Simulation summary

When Zn3Y2Gd (space group P4/mmm) is calculated with DFT (PBEsol), the f-electron excitation energy to the unoccupied bands in the Hubbard-I approximation is 7.5 eV. We ran DFT (PBEsol) on NpCu2As2 (space group P-3m1) and found that its f-electron excitation energy to the unoccupied bands in the Hubbard-I approximation is 0.7 eV.